Computed values

At the HSE06 ΔSCF on r²SCAN geometries level, the Au_i defect in beta-silicon nitride (charge +1, atom: Au with 9 N at 2.37 to 2.86 Å and 3 Si at 2.74 Å, part of the defect) (remark: such values missed their lab check, which had only other elements; the frozen core may make Au's shifts too large) shows an Au 4f core-level binding energy shift relative to substitutional Au on the Si site in charge state -3 of 2.95 eV. At the HSE06 ΔSCF on r²SCAN geometries level, the Au_In defect in cubic indium oxide (charge +2, on the In site with 6 O at 2.18 Å, atom: Au with 6 O at 2.03 Å, part of the defect) (remark: such values missed their lab check, which had only other elements; the frozen core may make Au's shifts too large) shows an Au 4f core-level binding energy shift relative to substitutional Au on the In site in charge state 0 of 3.13 eV. According to HSE06 ΔSCF on r²SCAN geometries, Au on Si's site next to interstitial H in diamond cubic Si (Fd-3m) (charge -2, atom: Au with 1 H at 1.62 Å and 4 Si at 2.37 to 2.40 Å, part of the defect) (remark: such values missed their lab check, which had only other elements; the reference defect: the ground state's spin is unsure; one k-point can split like atoms by about 0.3 eV; the frozen core may make Au's shifts too large) has an Au 4f core-level binding energy shift relative to substitutional Au on the Si site in charge state -1 of -0.05 eV. According to HSE06 ΔSCF on r²SCAN geometries, the Au_i defect in α-alumina (R-3c, No. 167) (charge +1, atom: Au with 4 O at 2.03 to 2.61 Å, part of the defect) (remark: such values missed their lab check, which had only other elements; the frozen core may make Au's shifts too large) has an Au 4f core-level binding energy shift relative to substitutional Au on the Al site in charge state -2 of 1.30 eV.